Au3NbTe4 (P-43m), W-for-Nb substitution
functional: DD-RSH-CAM
trap level Et − Ev (+/0): 0.86 eV
trap depth Ec − Et (+/0): 0.80 eV
trap level Et − Ev (0/-): 1.34 eV
trap depth Ec − Et (0/-): 0.32 eV